With HSE06+D3(BJ), we obtain for NbPtS2TeSe (P1) (remark: doubtful: it includes the strain energy of another functional's geometry) a ΔE_mix vs. Cm NbPtS2Se2 and Cm NbPtS2Te2 of 4.519 meV/atom.